Calculated properties

When half-Heusler YNiBi in F-43m is calculated with r²SCAN, the magnetic moment is 0.00 μ_B/atom. We ran r2SCAN+U on TmCrO3 in Pnma and found that its shear elastic modulus is 110 GPa and its Young's modulus of elasticity is 282 GPa. We ran HSE on ZnIn<sub>2</sub>SnO<sub>6</sub> in R3, #146 and found that its magnetic moment is 0.00 μ_B/atom. When PrAl22O34 in P1 is calculated with r²SCAN (remark: 4f levels left out), the calculated bandgap energy is 1.10 eV. When Pb<sub>3</sub>GeS<sub>4</sub> in Pm, #6 is calculated with r²SCAN, the E<sub>f</sub> is -0.54 eV/atom. When sulfur in an interstitial position in Ta<sub>3</sub>Al<sub>2</sub>N in P4<sub>1</sub>32, #213 is calculated with r²SCAN, the effective volume of one added sulfur atom is 22.7 Å3 and the difference in total cell magnetic moment (with minus without one interstitial S atom) is 0.00 μB. We ran r²SCAN on BiTa<sub>3</sub>O<sub>9</sub> in Pnma, #62 and found that its theoretical density is 9.42 g/cm³, its decomposition energy ΔE<sub>d</sub> (compound minus competing phases) is 17 meV per atom and its atomisation energy per atom is 6.75 eV/atom. We ran r²SCAN on B1 tantalum(IV) carbide(100) (slab: large) and found that its r²SCAN ΔE<sub>ads</sub>(H) is -0.03 eV. When ZrAl<sub>4</sub>C<sub>4</sub> in P-3m1, #164 is calculated with GGA-PBEsol, the E<sub>f</sub> is -0.28 eV/atom. We ran r²SCAN on Fe<sub>2</sub>Co<sub>3</sub>Ge(100) in Immm, #71 and found that its work function φ is 4.77 eV. We ran r2SCAN with independent particles and HSE06's gap, at long wavelengths on Cu8InGa7O16 in P1 (gap: HSE06, wavelength: 589, thickness: 500) and found that its independent-particle refractive index in the long-wavelength limit is 2.36 and its long-wavelength birefringence in the independent-particle approximation is 0.256. We ran r²SCAN on Sm<sub>2</sub>ZnGa<sub>3</sub> in Fmmm, #69 and found that its theoretical density is 7.35 g/cm³, its decomposition energy ΔE<sub>d</sub> (compound minus competing phases) is 29 meV per atom and its D(E<sub>F</sub>) is 0.62 per eV per atom.